{"compound": "TaWCo4", "space_group": "F-43m", "system": "spins alternating (001) planes", "method": "PBE", "remark": "doubtful", "net magnetization [μB per atom]": 0.0}
{"compound": "Fe-Pt-Co compound Fe3Pt2Co3", "space_group": "P-4m2", "method": "LAK", "net magnetization [μB per atom]": 1.9}
{"compound": "AsFeO3", "space_group": "R3m", "method": "LDA", "net magnetization [μB per atom]": 0.0}
{"compound": "K8VO6", "space_group": "Cmc21", "method": "PBE+U", "net magnetization [μB per atom]": 0.1}
{"compound": "Fe-Co-Pd compound FeCo2Pd", "space_group": "Pmm2", "method": "PBEsol", "net magnetization [μB per atom]": 1.6}
{"compound": "Mn5Zn5B2 (manganese zinc boride)", "space_group": "C2", "method": "PBE", "net magnetization [μB per atom]": 0.0}
{"compound": "Mn2Co3Ni3", "space_group": "P-4m2", "system": "+2% uniaxial strain along [001], other dimensions held", "method": "PBEsol", "net magnetization [μB per atom]": 1.3}
{"compound": "Mg-Gd-Ni compound Mg8GdNi4", "space_group": "I4/mmm", "method": "PBE+U", "net magnetization [μB per atom]": 0.6}
{"compound": "EuPdAgAs2", "space_group": "P4/nmm", "method": "WC", "net magnetization [μB per atom]": 1.4}
{"compound": "Ti2Si3C3Sn2", "space_group": "P3m1", "method": "PBEsol", "net magnetization [μB per atom]": 0.1}
{"compound": "VNbO4", "space_group": "Cmmm", "system": "+2% biaxial strain in the (100) plane", "method": "AM05", "net magnetization [μB per atom]": 0.3}
{"compound": "B2 TiCu", "space_group": "Pm-3m", "system": "on the lattice of TiRu", "method": "PBE", "net magnetization [μB per atom]": 0.4}
{"compound": "Fe-Pt-Pd-Ni compound FePtPdNi", "space_group": "Pmmm", "method": "PBEsol", "net magnetization [μB per atom]": 1.2}
{"compound": "WReSe4 (tungsten rhenium selenide)", "space_group": "P-6m2", "method": "PBE+D3(BJ)", "net magnetization [μB per atom]": 0.1}
{"compound": "CrFe3O6 (chromium iron oxide)", "space_group": "R3", "system": "-1% (0001) biaxial strain", "method": "PBEsol", "net magnetization [μB per atom]": 0.2}
{"compound": "Mn2Co2N (manganese cobalt nitride)", "space_group": "Cmmm", "system": "applied [010]–[100] shear of +4.5%", "method": "PBE", "net magnetization [μB per atom]": 1.3}
{"compound": "Lu2Mn3Si6 (lutetium manganese silicide)", "space_group": "Cmmm", "method": "PBE", "net magnetization [μB per atom]": 0.5}
{"compound": "Co3NiCu2", "space_group": "Cm", "system": "+1% uniaxial strain along [010]", "method": "PBE", "net magnetization [μB per atom]": 0.9}
{"compound": "Fe-Ru compound FeRu", "space_group": "R-3m", "method": "AM05", "remark": "not the ground state", "net magnetization [μB per atom]": 0.7}
{"compound": "Tl3TiF6 (thallium titanium fluoride)", "space_group": "Fm-3m", "method": "PBE", "net magnetization [μB per atom]": 0.1}
{"compound": "BaNi2P2O8", "space_group": "R-3", "method": "r²SCAN", "net magnetization [μB per atom]": 0.0}
{"compound": "Pd-Co-Al compound Pd2CoAl", "space_group": "P3m1", "system": "at 2.5 GPa", "method": "PBEsol", "net magnetization [μB per atom]": 0.4}
{"compound": "AgCrSeTe", "space_group": "R3m", "system": "at 8 GPa", "method": "LDA", "net magnetization [μB per atom]": 0.7}
{"compound": "CeB6 (cerium boride)", "space_group": "Pm-3m", "method": "PBEsol+D3(BJ)", "net magnetization [μB per atom]": 0.1}